DFT results

PtPdSi2 (Pmn21), at 6 GPa | DFT-r2SCAN | largest Pd–ligand distance in the first coordination shell 2.883 Å | volume change -3.079 %
CdPbO2 (P4mm, #99) | rVV10 | lowest Γ-point phonon frequency excluding acoustic modes (imaginary reported as negative) -157.8 1/cm
ErNi4Sn6 (I-42m, #121) | DFT-PBE | E_form -0.3 eV atom⁻¹
cubic AlP, +1.5% uniaxial strain along [001] | GW (G0W0@PBE) | calculated minimum direct band gap 4.062 eV; vs experiment: unstrained AlP (zincblende, F-43m): smallest direct gap 3.62 eV (300 K, excitonic gap, photoluminescence)
Tl5HgVO6 (P-31c, #163) | PBE+U | lattice constant a 6.158 Å | unit-cell parameter c 14.24 Å
Ti2WMoAl12 (I4/mmm, #139) | DFT-PBEsol | average volume per atom 15 A^3/atom
HfS2 (Fm-3m, #225) | DFT (LDA) | E_form -1.4 eV atom⁻¹
BaCaSn2O6 (P4/mmm, #123), -1.6% biaxial strain in the (001) plane | rigid-ion Morse (force field) | average volume per atom 13 A^3/atom
Al2ZrO5 (Cmcm, #63), +3% biaxial strain in the (001) plane | HSE03 | calculated E_gap 6.0 eV
CaSrSn2O6 (P4/mmm, #123) | DFT-PBEsol | lattice constant a 4.039 Å | unit-cell parameter c 8.076 Å | density ρ 5.811 g/cm^3 | ⟨d_NN⟩ 2.182 Å | shortest Sr–neighbor distance in the first coordination shell 2.856 Å | largest Sr–ligand distance in the first coordination shell 2.879 Å
zincblende SiGe | AM05 (remark: doubtful: it includes the strain energy of another functional's geometry) | E_form 0.0 eV atom⁻¹
SnZnPF (P4/mmm, #123) | DFT-r2SCAN | average volume per atom 19 A^3/atom